Calculated properties

Al substituting for Hf paired with an O vacancy at the 180° domain wall on (010) in polar orthorhombic (Pca2₁) HfO₂, Pbca-type DW (tetragonal-mode reversal, no polar-layer shift), charge state +1, complex at (0, 0, 0) and (-0.25, -0.25, -0.25) of the nonpolar parent, 3-coordinate O site, 53 Å² of DW per complex | HSE06 on r2SCAN+rVV10 geometries (remark: not checked against measurements; the defect partly reverses its neighbours; the defect changes its form as the wall passes; uncorrected for its images' field, which can attract the wall) | magnitude of ΔE between the domains on either side of the wall: 0.241 eV
Y substituting for Zr paired with an O vacancy at the 180° domain wall on (100) in polar orthorhombic (Pca2₁) ZrO₂, with the tetragonal pattern reversed and the polar layers in register, charge +1, defect at (0, 0, 0) and (0.25, -0.25, -0.25) of the non-polar parent's cell, 3-fold O site, one defect per 51 Å² of wall | r2SCAN on r2SCAN+rVV10 geometries (remark: not checked against measurements; uncorrected for its images' field, which can attract the wall) | magnitude of ΔE between the domains on either side of the wall: 0.091 eV
Y in place of Hf paired with a vacancy of O at the 180° domain wall on (100) in polar orthorhombic (Pca21) HfO2, with the tetragonal pattern kept and the polar layers in register, charge +1, defect at (0.5, 0, 0.5) and (0.25, -0.25, 0.75) of the non-polar parent's cell, 3-fold O site, one defect per 51 Å² of wall | LDA on r2SCAN+rVV10 geometries (remark: not checked against measurements; uncorrected for its images' field, which can attract the wall) | magnitude of ΔE between the domains on either side of the wall: 0.174 eV
La_Hf–V_O defect pair at a 90° head-to-tail domain wall on the (011) plane of ferroelectric HfO₂ (Pca21), a twin that exchanges b and c, by the operation (a,c,b), charge +1, defect at (0.5, 0, 0.5) and (0.25, -0.25, 0.75) of the non-polar parent's cell, 3-fold O site, one defect per 74 Å² of wall | HSE06 on r2SCAN+rVV10 geometries (remark: not checked against measurements; the periodic cell distorts the wall's potential step; uncorrected for its images' field, which can attract the wall) | magnitude of ΔE between the domains on either side of the wall: 0.240 eV
Y substituting for Hf paired with an O vacancy at the 180° domain wall on (100) in polar orthorhombic (Pca2₁) Hf₀.₅Zr₀.₅O₂, tetragonal displacement pattern reversed, zero shift between polar layers, layered cation ordering alternating along the c axis, defect pair with q = +1 at (0, 0, 0) and (-0.25, -0.25, 0.25) in nonpolar parent coordinates, O site of coordination number 3, areal pair density 1/(51 Å²) on the wall | HSE06 on r2SCAN+rVV10 geometries (remark: not checked against measurements; uncorrected for its images' field, which can attract the wall) | magnitude of ΔE between the domains on either side of the wall: 0.010 eV
Al substituting for Zr at the 180° domain wall on (010) in ferroelectric orthorhombic (Pca2_1) ZrO₂, tetragonal motif maintained across the boundary, polar layers not offset, defect with charge -1 at (0, 0, 0) in the paraelectric parent cell, 54 Å² of boundary per defect | r2SCAN on r2SCAN+rVV10 geometries (remark: not checked against measurements; uncorrected for its images' field, which can attract the wall) | magnitude of ΔE between the domains on either side of the wall: 0.000 eV
O vacancy at the 180° domain boundary on the (010) plane in polar Pca2₁ Hf₀.₅Zr₀.₅O₂, wall retaining the tetragonal pattern and polar-layer alignment, layer-by-layer cation order along [001], q = +1, defect at reduced coordinates (0.25, 0.75, 0.25) of the nonpolar parent structure, 3-fold oxygen site, 53 Å² of wall per defect | HSE06 on r2SCAN+rVV10 geometries (remark: not checked against measurements; uncorrected for its images' field, which can attract the wall) | magnitude of ΔE between the domains on either side of the wall: 0.026 eV
Al substituting for Hf paired with an O vacancy at the 180° domain wall on (010) in polar orthorhombic (Pca2₁) Hf₀.₅Zr₀.₅O₂, with the tetragonal pattern reversed and the polar layers in register, which is locally Pbca, cations ordered in planes that alternate along c, charge +1, defect at (0, 0, 0) and (-0.25, -0.25, -0.25) of the non-polar parent's cell, 3-fold O site, one defect per 53 Å² of wall | r2SCAN+rVV10 (remark: not checked against measurements; the defect partly reverses its neighbours; the defect changes its form as the wall passes; the defect's form is only metastable; uncorrected for its images' field, which can attract the wall) | magnitude of ΔE between the domains on either side of the wall: 0.320 eV